First-principles data

We ran r²SCAN-D4/SMD//B3LYP-D4 on Si–N bond rupture upon H2SO4 attack on the silicon nitride model compound Si(OH)3-NH2 in aqueous media (3 extra explicit H2O, [preassociated etchant] = 1 M, associative mechanism) (remark: this method missed its lab check; the change with temperature is unreliable; ωB97M-V's Si-N barriers are far below those from measured etch rates) and found that its log10 of the Eyring rate per bond in s⁻¹ (80 °C, 1 mol/L of preassociated etchant) is 8.7 and its log10 of the Eyring rate per bond in s⁻¹ (160 °C, 1 mol/L of preassociated etchant) is 9.9.